ScZn2Ge in P4/mmm | HSE06 hybrid DFT (remark: without LO-TO splitting) | maximum zone-center phonon frequency (no LO-TO splitting) 271 cm-1
HfSi$_4$C$_5$ in Cm | PET-OMat-S (machine-learned potential) (remark: without LO-TO splitting) | maximum zone-center phonon frequency (no LO-TO splitting) 949 cm-1